First-principles data

DFT-HSE06 predicts that a complex of a N interstitial and a native C interstitial in 4H-silicon carbide (4H polytype, charge 0, spin 1/2, about C1 symmetry, nucleus: C with 1 N at 1.43 Å, 1 C at 1.50 Å and 2 Si at 1.84 to 1.85 Å, 1.5 Å from the atom with the most spin) (remark: this charge is never the stable one) has a smallest-magnitude principal value of the ¹³C hyperfine tensor of -7.21 MHz, a middle principal component of the carbon-13 HFC tensor (ordered by magnitude) of -22.5 MHz, a ¹³C hyperfine principal value A_zz (largest in magnitude) of -24.8 MHz and a core-polarization contribution to the ¹³C isotropic hyperfine coupling constant of -3.45 MHz.

DFT-HSE06 predicts that a Cu substitutional in cubic diamond (carbon) (charge 0, spin 3/2, about Td symmetry, nucleus: C with 4 C at 1.53 to 1.55 Å, 3.92 Å from the atom with the most spin, mean of 12 alike) has a smallest-magnitude principal value of the ¹³C hyperfine tensor of 7.50 MHz, a middle principal component of the carbon-13 HFC tensor (ordered by magnitude) of 7.55 MHz, a ¹³C hyperfine principal value A_zz (largest in magnitude) of 12.0 MHz and a core-polarization contribution to the ¹³C isotropic hyperfine coupling constant of -1.34 MHz.